Calculated properties

Q: What does SevenNet-l3i5 (machine-learned potential) give for WFe2Ni (I-4m2)?
A: The C44 is 152.6 GPa, the ν_H is 0.366, the v_L (polycrystal) is 5.710 km/s, the polycrystalline transverse sound velocity is 2.622 km/s and the Debye temperature from elastic constants is 383.1 K.

Q: What does DFT (PBEsol) give for ordered LaPSe0.5S0.5 (#62)?
A: The ΔH_mix relative to LaPS (Pnma) and LaPSe (Pnma) is 19.44 meV/atom.